DFT results

Task: estimate the r²SCAN result for an isolated sheet of SnNbSe₄ (space group C2/m, #12) (1L) (remark: doubtful).
Answer: work function 5.48 eV

Task: estimate the HSEsol result for CaPt2Ga2 (space group I4/mmm).
Answer: density of states within about 0.2 eV of the Fermi level 0.359 states/eV per atom

Q: What does HSE give for the (11-20) surface of SrPdF6 (space group R-3m) (7.3 Å film)?
A: The calculated smallest direct gap is 4.546 eV.

Q: What does r2SCAN+rVV10 give for a neutral Zn vacancy (site 3 of 7) in ordered Mg₀.₁₂₅Zn₀.₈₇₅O (space group Cm, #8) (periodic cell with 32 atoms)?
A: The net spin moment of the cell is 1.964 μB and the largest spin moment on one atom is 0.402 μB.

Task: estimate the HSE result for B₅N₄P (100) (space group I-4, #82) (9.0 Å thick film).
Answer: surface energy 3.14 J/m²

Q: What does vdW-DF-cx give for Y₃La₂ (10-11) (space group R-3m, #166) (9.3 Å thick film) (remark: doubtful: it includes the strain energy of another functional's geometry)?
A: The surface energy is 1.18 J/m².

Task: estimate the r²SCAN result for Cu₂NiMn (100) (space group I-4m2, #119) (3.6 Å thick film).
Answer: mean distance to the nearest neighbour 2.421 Å, distance between the film's outermost nuclei 2.234 Å and shortest distance between two atoms 2.392 Å

Q: What does r²SCAN give for AlGaTa₄C₂ (11-20) (space group P-6m2, #187) (7.7 Å thick film)?
A: The density of states within about 0.2 eV of the Fermi level is 0.555 states/eV per atom.

Task: estimate the optPBE-vdW result for a neutral S vacancy (5-fold site) in La4MnOS6 (space group P63mc) (24-atom cell, from the pure elements) (remark: not the ground state).
Answer: defect formation energy 3.78 eV

Q: What does GGA-PBEsol give for N substituting for O in Na2TlPO4 (space group I-42m) (1 in 16)?
A: The net spin moment of the cell is 1 μB and the largest spin moment on one atom is 0.355 μB.

Task: estimate the PET-MAD-S 1.6 (machine-learned potential) result for WTiN (space group I4₁md, #109).
Answer: bulk modulus 242 GPa

Task: estimate the r²SCAN result for Ti-site vanadium in TiZnF₆ (space group P-31c, #163) (substitution level 1/6).
Answer: lattice constant a 4.953 Å, lattice constant c 9.201 Å, mean distance from the doped site to its 6 nearest neighbours 1.849 Å and change in volume per atom -0.550 %

Task: estimate the GGA-PBEsol result for Fe2PtCo4Ni2 (space group C2/m).
Answer: density 10.90 g/cm³, mean distance to the nearest neighbour 2.423 Å, lattice constant a 7.952 Å, lattice constant b 3.576 Å, lattice constant c 7.452 Å and β of the conventional cell 108.5 °

Task: estimate the vdW-DF3-opt1 result for Rh₃MnZr₄ (110) (space group P4/mmm, #123) (9.1 Å thick film) (remark: doubtful).
Answer: density of states within about 0.2 eV of the Fermi level 0.735 states/eV per atom

Task: estimate the DFT-LDA result for Pu-site Zr in PuH₂ (space group Fm-3m, #225) (substitution level 1/8) (remark: not the ground state).
Answer: density of states within about 0.4 eV of the Fermi level 1.603 states/eV per atom, spin polarisation near the Fermi level 83.98 %, net spin moment of the cell 36.97 μB and largest spin moment on one atom 4.195 μB

Task: estimate the r²SCAN result for Al₃CuCo (space group R3m, #160) (remark: doubtful).
Answer: volume 13.8 Å³ per atom